At the r2SCAN-L level, hexagonal PdLaSi (space group P-6m2, no. 187) (uniaxial ε_[1-100] = +2.4%, ε_⊥ = 0) shows a theoretical bandgap energy of 0.00 eV.

According to mTASK, rock-salt PbSe (space group Fm-3m) (+1.8% shear strain between [001] and [110]) has a theoretical direct gap E_g,dir of 1.458 eV. Experiment gives unstrained PbSe (rocksalt, Fm-3m) a smallest direct gap of 0.29 eV (300 K).

At the DFT-PBEsol level, rhombohedral RhSrF6 (space group R-3, no. 148) shows a net magnetization of 0.12 Bohr magnetons per atom.

According to r2SCAN+D3(BJ), tetragonal Al2MgSe4 (space group I-42m, no. 121) has a harmonic average of the effective mass of holes over crystal directions of 0.988 m_0.